[r²SCAN + T-matrix and Boltzmann transport] α-Al2O3, Si_i defect, defects of charge +2, no scattering by free electrons or holes, mean over crystal directions (remark: this method missed its lab check on dopants that give free carriers; the defect's scattering is probably a little low): lattice thermal conductivity at 300 K (1e17 defects/cm³) = 39.5 W/(m K), lattice thermal conductivity at 300 K (1e18 defects/cm³) = 39.2 W/(m K), lattice thermal conductivity at 300 K (1e19 defects/cm³) = 36.7 W/(m K), lattice thermal conductivity at 300 K (1e20 defects/cm³) = 25.6 W/(m K), lattice thermal conductivity at 300 K (1e21 defects/cm³) = 11.8 W/(m K)